Computed values

DFT (PBEsol) run on hexagonal Ag3 In2 La1 in P6_3/mmc, neutral In antisite on the Ag site (11-fold site), 36-atom supercell, elemental reference states finished: formation enthalpy = 0.19 eV
HSE03 run on CdHgZn3Se5 in Imm2, (100) surface, 6.2 Å film finished: electron affinity (EA) = 3.80 eV
DFT (r2SCAN) run on orthorhombic ordered Sn0.75Si0.25O2 in Immm finished: ΔHf = -2.06 eV per atom
hybrid DFT (HSE06) run on triclinic Rh1 Ta2 Ti8 in P-1, Mn at the Ti position (next to 1 Rh, 1 Ta and 9 Ti), substituted fraction x = 1/24 finished: substitution energy E_sub = 1.55 eV
DFT-LDA run on NiAs-type AlP in P63/mmc, (10-10) surface, 18.6 Å film finished: electronic density of states near the Fermi level (within about 0.2 eV) = 0.224 states/eV per atom
hybrid DFT (HSE06) run on monoclinic Pb6 Se5 in C2/m finished: electronic density of states near the Fermi level (within about 0.4 eV) = 0.134 states/eV per atom
DFT (r2SCAN) run on tetragonal Ge4 Ir1 Pt1 (110) in I4_1/amd, 8.4 Å thick layer (remark: doubtful) finished: electronic density of states near the Fermi level (within about 0.2 eV) = 0.418 states/eV per atom
DFT (r2SCAN) run on hexagonal Ba1 Hf3 N4 in P6_3/mmc, Ti at the Hf position (site 2 of 2), substituted fraction x = 1/18 finished: electronic density of states near the Fermi level (within about 0.4 eV) = 0.271 states/eV per atom
hybrid DFT (HSE06) run on rhombohedral C6 Si5 Ti1 in R3 finished: computed widest gap in the density of states around EF = 2.748 eV, computed electronic gap between occupied and empty levels = 2.748 eV
GAM run on tetragonal Bi2 In9 Sn1 in P4/mmm finished: electronic density of states near the Fermi level (within about 0.4 eV) = 0.514 states/eV per atom
MACE-MPA-0 (machine-learned potential) run on NaCl-type SnSe (110), 6.3 Å thick layer finished: surface energy per unit area = 0.42 J/m2
DFT (PBEsol) run on IrPTe in Pca21, (010) surface, 6.1 Å film finished: surface energy per unit area = 0.92 J/m2
mBEEF run on CaPd2GaGe in P4/nmm, (100) surface, 8.3 Å film finished: electronic density of states near the Fermi level (within about 0.2 eV) = 0.522 states/eV per atom
hybrid DFT (HSE06) run on HfZrMnSi2 in C2/m finished: volume per atom = 15.9 Å³/atom
HSE06+D3 run on Li2PdI6 in P-31m, sheet, 1 layer finished: IP = 6.66 eV
DFT (r2SCAN) run on monoclinic Ba1 F1 S1 (100) in C2/m, 5.9 Å thick layer finished: surface energy per unit area = 0.68 J/m2
r2SCAN+rVV10+SOC run on La2Ni4InGa3 in P-4m2, neutral La-on-Ga antisite (4-fold site), 30-atom cell finished: electronic density of states near the Fermi level (within about 0.4 eV) = 0.713 states/eV per atom
PET-OMAD-S (machine-learned potential) run on tetragonal ordered Ta0.5Nb0.5C in I4_1/amd (remark: without LO-TO splitting) finished: highest Γ-point phonon frequency = 612 cm⁻¹
DFT (r2SCAN) run on orthorhombic Ca4 Mg1 Te5 in Immm finished: ΔHf = -1.72 eV per atom
vdW-DF2 run on C54 TiSi2 in Fddd finished: electronic density of states near the Fermi level (within about 0.4 eV) = 0.379 states/eV per atom
DFT (PBEsol) run on trigonal Ca1 Cl6 Sb1 Tl1 in P312, neutral Kr at an interstitial site, 27-atom supercell, elemental reference states finished: formation enthalpy = 0.78 eV
DFT (r2SCAN) run on monoclinic Ba2 O9 V3 in P2_1, Mo at the vanadium position (site 2 of 3), substituted fraction x = 1/6 (remark: doubtful) finished: substitution energy E_sub = 1.77 eV
DFT (PBEsol) run on monoclinic Ag1 Sr2 in C2/m finished: bulk elastic modulus = 19 GPa
DFT (PBEsol) run on monoclinic Cu2 Mn1 Rb2 Te4 in C2/m finished: electronic density of states near the Fermi level (within about 0.2 eV) = 0.371 states/eV per atom, spin polarization near the Fermi level = 54.59 %, largest local magnetic moment (spin contribution) = 3.606 μB
DFT (r2SCAN) run on Tl2Cu2GeTe4 in Fmm2, neutral Te vacancy (site 2 of 2), 36-atom cell, from the pure elements finished: formation enthalpy = 1.40 eV
DFT (r2SCAN) run on tetragonal As2 Cs1 Ru2 in I4/mmm finished: electronic density of states near the Fermi level (within about 0.4 eV) = 0.698 states/eV per atom, Hill-averaged shear modulus GH = 25.69 GPa, Hill Young's modulus EH = 64.25 GPa, elastic modulus C11 = 77.17 GPa, elastic modulus C12 = 29.26 GPa, elastic modulus C13 = 31.73 GPa
hybrid DFT (HSE06) run on trigonal Ga1 N2 Y1 in P3m1 finished: ΔHf = -0.93 eV per atom
DFT (PBEsol) run on monoclinic Cu2 Li1 S2 Se2 Ta1 in P2 finished: volume per atom = 23.2 Å³/atom
PET-OMat-S (machine-learned potential) run on tetragonal As1 Ba1 Ga1 Rh2 in I4mm, Bi at the As position, substituted fraction x = 1/5 finished: substitution energy E_sub = 1.29 eV
PET-OMat-S (machine-learned potential) run on Co5NiAl6 in Immm finished: ΔHf = -0.60 eV per atom
DFT (PBEsol) run on tetragonal Cu1 Ga3 La2 Zn4 in P-4m2, neutral Ga vacancy (5-fold site), 30-atom supercell finished: electronic density of states near the Fermi level (within about 0.4 eV) = 0.533 states/eV per atom
DFT (r2SCAN) run on hexagonal Hf3 In3 Rh2 in P-62m, Fe at the Rh position, substituted fraction x = 1/6 finished: lattice parameter a = 7.439 Å, lattice parameter c = 3.231 Å, ⟨d⟩ from the doped site to its 11 NNs = 2.848 Å, lattice volume change on a per-atom basis = -1.095 %